When an Al atom (bonded to 4 O at 1.86 to 2.08 Å; 1.6 Å from the defect's centre; 4.1 Å into the amorphous Al2O3 from the interface at the Ga face (0001) of Al0.25Ga0.75N) at an O vacancy (charge 0; 3.6 Å into the amorphous Al2O3 from the interface at the Ga face (0001) of Al0.25Ga0.75N) in a stack of Al2O3-on-Al0.25Ga0.75N heterostructure with (0001) substrate orientation is calculated with PBEsol ΔSCF on HSE06 geometries (remark: atoms' shifts narrowly missed their lab check; one small model of the interface; the glass has partly ordered; the frozen core made Al's shifts 12% off in test molecules; includes this model's interface dipole), the shift in the aluminum 2p core-electron binding energy from its mean inside the pristine Al0.25Ga0.75N is 0.43 eV, the ΔE_init(Al 2p) relative to the mean binding energy inside defect-free Al0.25Ga0.75N is 0.43 eV and the final-state shift ΔE_fin(Al 2p) relative to the defect-free Al0.25Ga0.75N interior mean is 0.00 eV.

When the H–Al complex (H_i–Al_Ti) in antiferrodistortive strontium titanium oxide (charge 0, atom: Al with 6 O at 1.86 to 1.95 Å, part of the defect) is calculated with HSE06 ΔSCF on r²SCAN geometries (remark: such values missed their lab check, which had only other elements), the Al 2p BE shift referenced to the aluminum-on-titanium defect with charge -1 is 0.08 eV.

We ran r²SCAN ΔSCF on HSE06 geometries on an Al atom (bonded to 4 O at 1.73 to 1.81 Å; 2.1 Å from the defect's centre; 4.0 Å into the amorphous Al2O3 from the interface) at an O vacancy (charge +2; 4.4 Å into the amorphous Al2O3 from the interface) in a stack of a-Al2O3/β-Ga2O3(-201) (remark: atoms' shifts narrowly missed their lab check; one small model of the interface; the glass has partly ordered; the frozen core made Al's shifts 12% off in test molecules) and found that its Al 2p chemical shift from the average binding energy in the bulk-like region of the amorphous Al2O3 in the absence of the defect is 1.39 eV.

When an Al atom (bonded to 3 O at 1.67 to 1.78 Å and 1 F at 1.76 Å; bonded to the added F; 1.2 Å into the amorphous Al2O3 from the interface) at an O vacancy with added 2 F (charge 0; 1.8 Å into the amorphous Al2O3 from the interface) in a stack of all-amorphous Al2O3-on-SiO2 stack is calculated with PBEsol ΔSCF on HSE06 geometries (remark: atoms' shifts narrowly missed their lab check; one small model of the interface; includes a wider rearrangement of the stack; the frozen core made Al's shifts 12% off in test molecules), the defect-induced shift in the Al 2p binding energy of the same atom is 0.55 eV, the initial-state contribution to the Al 2p core-level shift relative to the same atom without the defect is 0.41 eV and the ΔE_B^final(Al 2p), screening term only, vs. the same atom without the defect is 0.14 eV.